{"formula": "AgAl2Te4", "sg": "P-42m", "xc": "PBEsol", "V/N [A^3/atom]": 30.5}
{"formula": "BiSb", "sg": "R3m", "xc": "BEEF-vdW", "V/N [A^3/atom]": 36.2}
{"formula": "Mg2Zn2S3Te", "sg": "R3m", "xc": "SevenNet-l3i5 (machine-learned potential)", "V/N [A^3/atom]": 24.0}
{"formula": "La6YSe8", "sg": "Fm-3m", "xc": "MS-PBEl", "V/N [A^3/atom]": 29.8}
{"formula": "Cu2SnTe3", "sg": "Cmc2_1", "case": "+1% equibiaxial strain in (001)", "xc": "r2SCAN", "V/N [A^3/atom]": 29.2}
{"formula": "SnPb2O4", "sg": "Pmc2_1", "xc": "PBEsol", "V/N [A^3/atom]": 18.0}
{"formula": "MgHg3Se2Te2", "sg": "Cmmm", "xc": "MACE-MPA-0 (machine-learned potential)", "V/N [A^3/atom]": 27.0}
{"formula": "RbAu2As", "sg": "Cmcm", "xc": "r2SCAN", "V/N [A^3/atom]": 31.0}
{"formula": "LaAu6Si2", "sg": "P4/mmm", "case": "+0.8% biaxial strain in the (001) plane", "xc": "r2SCAN", "V/N [A^3/atom]": 18.8}
{"formula": "Sn3Bi2Se3Te3", "sg": "C2/m", "xc": "r2SCAN", "V/N [A^3/atom]": 31.2}
{"formula": "In5Ga3P4As4", "sg": "Cm", "case": "+1.5% equibiaxial strain in (010)", "xc": "SevenNet-0 (machine-learned potential)", "V/N [A^3/atom]": 26.0}
{"formula": "TaFeGa5", "sg": "P4/mmm", "case": "-2.25% equibiaxial strain in (001)", "xc": "PET-OMat-S (machine-learned potential)", "V/N [A^3/atom]": 15.3}